Simulation summary

Li on Zn's site next to a vacancy of Zn in wurtzite ZnO (space group P63mc) (charge -1, spin 1, about C1 symmetry, nucleus: O with 2 Zn at 1.97 Å and 1 Li at 1.99 Å, with the most spin) was studied in HSE06, where its local p-channel spin population (PAW-sphere projection) equals 0.714 electrons.
Within HSE06, a Tc substitutional on Si in α-quartz SiO$_{2}$ (charge +1, spin 1, about C2 symmetry, nucleus: O with 1 Si at 1.66 Å and 1 Tc at 1.80 Å, 1.8 Å from the atom with the most spin, mean of 2 alike) is found to have a local p-channel spin population (PAW-sphere projection) of 0.092 electrons.